Simulation summary

Task: estimate the HSE06 on r2SCAN geometries result for a Ga atom (bonded to 5 O; 3.49 Å from the defect) at an O vacancy holding one H (charge +1; as H on metal; the missing O was bonded to 3 Ga and 1 Zn; nearest metals Ga at 1.7 Å, Ga at 2.1 Å, Ga at 2.3 Å, Zn at 2.8 Å and Ga at 3.5 Å) in amorphous Ga-Zn oxide (Ga:Zn = 5:1) (remark: such values missed their lab check; a learned potential made the glass).
Answer: quadrupole coupling C_Q of ⁷¹Ga -13.2 MHz